{"formula": "a-Se0.46Ge0.31S0.23", "xc": "r²SCAN+rVV10", "remark": "a learned potential made the glass; this method failed its lab check; its conductivities tend to be low", "thermal conductivity (Allen-Feldman, 300 K) [W/mK]": 0.148, "thermal diffusivity (300 K) [mm²/s]": 0.120}
{"formula": "a-O-Sn (33.3 at.% Sn, balance O)", "case": "tin-site titanium", "xc": "HSE", "remark": "this method failed its lab check; a learned potential made the glass", "standard deviation of the (+1/0) charge transition level above the VBM across sites [eV]": 0.18}
{"formula": "a-Hf0.7Si0.3O2", "xc": "r²SCAN", "remark": "a learned potential made the glass", "static dielectric constant ε0": 13.720}
{"formula": "a-Si0.46B0.37Ca0.17O1.65", "xc": "r²SCAN", "remark": "a learned potential made the glass", "static dielectric constant ε0": 5.524}
{"formula": "amorphous Ge19Si8Te66Se7", "xc": "r²SCAN with HSE06's shift", "remark": "a learned potential made the glass; this method failed a lab check: Tauc gap, between like materials", "calculated Tauc band gap [eV]": 0.672}
{"formula": "amorphous Zr84Al16 oxide", "xc": "r²SCAN+rVV10", "remark": "a learned potential made the glass; this method failed its lab check; its conductivities tend to be low", "thermal conductivity (Allen-Feldman, 300 K) [W/mK]": 1.04, "thermal diffusivity (300 K) [mm²/s]": 0.416}
{"formula": "a-Al0.88Ti0.12O1.56", "xc": "r²SCAN+rVV10", "remark": "a learned potential made the glass", "mass density (ρ) [g cm⁻³]": 3.30}
{"formula": "a-Te0.5S0.35Si0.15", "xc": "r²SCAN+rVV10", "remark": "a learned potential made the glass; the alloy has partly unmixed; its conductivities tend to be high", "minimum thermal conductivity at room temperature (Cahill-Pohl model) [W/mK]": 0.26, "Cahill-Pohl minimum thermal conductivity at high temperature [W/mK]": 0.26, "longitudinal wave velocity [km/s]": 2.26, "vT [km/s]": 1.25}
{"formula": "a-Si-N-O (40 at.% N and 20 at.% O, balance Si)", "case": "oxygen-site hydrogen, averaged over sites", "xc": "HSE", "remark": "this method missed its lab check in oxides; a learned potential made the glass; only 3 of 6 sites gave a value", "vertical transition level (-1 → 0) relative to the valence band maximum [eV]": 0.67, "energy separation from the vertical -1 → 0 level up to the conduction band edge [eV]": 4.03}
{"formula": "a-Te0.81Sb0.1Si0.09", "xc": "HSE", "remark": "a learned potential made the glass", "calculated band gap (tail states excluded) [eV]": 1.187}
{"formula": "a-Ga0.87Sn0.13O1.57", "xc": "r²SCAN+rVV10", "remark": "a learned potential made the glass", "mass density (ρ) [g cm⁻³]": 5.510, "E-modulus [GPa]": 119.438, "mean number of nearest neighbours around a cation": 4.782, "average bond distance [angstrom]": 1.921, "E_form [eV per atom]": -1.972}
{"formula": "amorphous Hf59Ti24Ta17 oxide", "xc": "r²SCAN+rVV10", "remark": "a learned potential made the glass", "clamped-ion relative permittivity": 4.66, "static dielectric constant ε0": 21.4}
{"formula": "a-Ge0.32Se0.28Sb0.2S0.2", "xc": "r²SCAN+rVV10", "remark": "a learned potential made the glass", "mass density (ρ) [g cm⁻³]": 4.624, "E-modulus [GPa]": 26.789, "average number of nearest neighbors per atom": 2.860, "average bond distance [angstrom]": 2.500, "E_form [eV per atom]": -0.126}
{"formula": "amorphous silicon aluminum oxynitride (Al/(Si+Al) = 0.47, N/(N+O) = 0.07)", "xc": "r²SCAN+rVV10", "remark": "a learned potential made the glass", "minimum thermal conductivity at room temperature (Cahill-Pohl model) [W/mK]": 1.3, "Cahill-Pohl minimum thermal conductivity at high temperature [W/mK]": 1.5, "longitudinal wave velocity [km/s]": 6.97, "vT [km/s]": 4.03}
{"formula": "a-Ti0.53Ta0.3Nb0.11Si0.06O2.21", "xc": "r²SCAN+rVV10", "remark": "a learned potential made the glass", "mass density (ρ) [g cm⁻³]": 5.33}
{"formula": "amorphous HfAl2O5", "case": "Si on O's site", "xc": "HSE", "remark": "this method missed its lab check; a learned potential made the glass; only 2 of 6 sites gave a value", "standard deviation of the site distribution of vertical levels for the +2 to +1 transition, referenced to the valence band top [eV]": 0.14}